DFT results

optB86b-vdW run on Ni₆In₂SnSb (space group Pmm2) finished: average DOS within approximately ±0.2 eV of the Fermi level = 0.607 states/eV per atom
PBEsol+SOC run on Co₂Pt₂PdNi (space group P4mm), under biaxial strain of +1.5% in the (001) plane, other dimensions fixed finished: average DOS within approximately ±0.2 eV of the Fermi level = 1.199 states/eV per atom, largest atomic spin magnetic moment = 1.916 μB, highest atom-resolved orbital moment m_L in absolute value = 0.100 μB
GGA-PBEsol run on MoIrCo₅Al (space group Amm2), under biaxial strain of -1% in the (100) plane (remark: doubtful: the average over energy may be far from the value at the Fermi level itself, and can even change the other way) finished: average DOS within approximately ±0.2 eV of the Fermi level = 1.191 states/eV per atom
LDA run on RuRhCo₄ (space group C2/m) finished: average DOS within approximately ±0.2 eV of the Fermi level = 1.679 states/eV per atom, spin polarization around the Fermi energy = -39.14 %, largest atomic spin magnetic moment = 1.770 μB